Within PBEsol, the (11-20) surface of La2ZnVO6 (R-3) (8.4 Å film) is found to have a magnetic moment of 0.10 μB per atom. Within LDA, a (001) surface slab of BiMnSe2Br (about 13 Å thick, with In for the outermost Bi) is found to have a magnetic moment of 0.80 μB per atom. An ultrathin sheet of Ni2MnS6 (C2/m) (2 layers) was studied in MS1, where its magnetic moment equals 0.33 μB per atom. The (100) surface of FePtCu2 (I-4m2) (7.4 Å film) was studied in vdW-DF-C09, where its magnetic moment equals 0.84 μB per atom. Within r²SCAN, Fe5As (Cmmm) (remark: doubtful: it relaxed to a cell whose proportions differ from the given one's by over 8%) is found to have a magnetic moment of 2.24 μB per atom. Within HSE06, the Fe10Si(100) surface (C2/m) (14.9 Å film) is found to have a magnetic moment of 2.57 μB per atom. Within TM, the (001) surface of Cd2CuP2O8 (P-1) (13.0 Å film) is found to have a magnetic moment of 0.08 μB per atom. the CrRbCl3(110) surface (C2/c) (12.0 Å film) was studied in vdW-DF2 (remark: not the ground state), where its magnetic moment equals 0.80 μB per atom. Within HSE06, the VBaAs2O8(100) surface (C2/m) (12.3 Å film) is found to have a magnetic moment of 0.03 μB per atom. Within PBEsol, the (100) surface of VNbO4 (P-421m) (9.4 Å film) is found to have a magnetic moment of 0.33 μB per atom. the AlMn2W(110) surface (Fm-3m) (8.3 Å film) was studied in LDA, where its magnetic moment equals 0.45 μB per atom. Within LDA, Fe2Co4InGa (P4/mmm) is found to have a magnetic moment of 1.25 μB per atom. Within TASK, the FeYF6(001) surface (Fm-3m) (4.1 Å film) is found to have a magnetic moment of 0.62 μB per atom. Within PBEsol, the Co4Rh(110) surface (I4/mmm) (5.4 Å film) is found to have a magnetic moment of 1.59 μB per atom. Within LDA, the CuCo3(110) surface (P4/mmm) (8.7 Å film) is found to have a magnetic moment of 1.21 μB per atom. Fe3Pt6MnNi2 (C2/m) was studied in r²SCAN (remark: not the ground state), where its magnetic moment equals 1.56 μB per atom. Ga2Co5Mn (I4/mmm) was studied in HISS, where its magnetic moment equals 1.53 μB per atom. the IrFe2(110) surface (C2/m) (7.9 Å film) was studied in HSE06, where its magnetic moment equals 2.50 μB per atom. the Pd2Ti3(110) surface (P4/mmm) (6.0 Å film) was studied in r²SCAN, where its magnetic moment equals 0.53 μB per atom. Within r²SCAN, the (100) facet of manganese aluminum germanide (MnAlGe) (Pnma) (12.4 Å film) is found to have a magnetic moment of 0.86 μB per atom. The (010) surface of Co2Pt2NiAl (C2/m) (7.4 Å film) was studied in MS-B86bl, where its magnetic moment equals 0.77 μB per atom. Within r²SCAN, the IrMnSrP2(100) surface (I-4m2) (3.9 Å film) is found to have a magnetic moment of 0.79 μB per atom. Within r2SCAN+rVV10, the Ni7Fe2(0001) surface (P-31m) (12.0 Å film) is found to have a magnetic moment of 1.24 μB per atom. the RhMnCaP2(100) surface (I-4m2) (7.9 Å film) was studied in LDA (remark: doubtful), where its magnetic moment equals 0.12 μB per atom. The (001) facet of iron (Fe) (Fm-3m) (10.2 Å film) was studied in vdW-DF-C09 (remark: doubtful), where its magnetic moment equals 1.75 μB per atom. Within MVS, the Pt3U(10-10) surface (P63/mmc) (9.8 Å film) is found to have a magnetic moment of 0.56 μB per atom. CmCl3 (P63/m) was studied in PBEsol+U, where its magnetic moment equals 1.75 μB per atom. Within AM05, the Co2Rh(100) surface (P4/nmm) (3.9 Å film) is found to have a magnetic moment of 1.30 μB per atom. Within LDA, TiZr2Ga2 (P4/mbm) is found to have a magnetic moment of 0.20 μB per atom. Within r²SCAN, the CoRu3(10-10) surface (P63/mmc) (9.1 Å film) is found to have a magnetic moment of 0.58 μB per atom. Within PBEsol, Au2Ni (C2/m) is found to have a magnetic moment of 0.09 μB per atom. IrRhCo2 (I-4m2) was studied in r²SCAN, where its magnetic moment equals 1.06 μB per atom.